{"formula": "AgNiTe2", "sg": "R-3m, #166", "xc": "r2SCAN meta-GGA", "interband ε2 (3 eV)": 8.6, "interband ε2 (5 eV)": 5.9}
{"formula": "IrPdP", "sg": "P4/nmm", "xc": "r2SCAN meta-GGA", "interband ε2 (0.5 eV)": 20, "interband ε2 (0.75 eV)": 19, "interband ε2 (1 eV)": 19, "interband ε2 (1.25 eV)": 20, "interband ε2 (1.5 eV)": 23, "interband ε2 (2 eV)": 22}
{"formula": "Sr2Rh3Ga", "sg": "R-3m", "xc": "r2SCAN meta-GGA", "interband ε2 (0.5 eV)": 44, "interband ε2 (0.75 eV)": 45, "interband ε2 (1 eV)": 37, "interband ε2 (1.25 eV)": 29, "interband ε2 (1.5 eV)": 22, "interband ε2 (2 eV)": 21}
{"formula": "TiFeCoZn", "sg": "Pmmm, #47", "xc": "r2SCAN meta-GGA", "interband ε2 (0.5 eV)": 39, "interband ε2 (0.75 eV)": 42, "interband ε2 (1 eV)": 50, "interband ε2 (1.25 eV)": 40, "interband ε2 (1.5 eV)": 32, "interband ε2 (2 eV)": 26}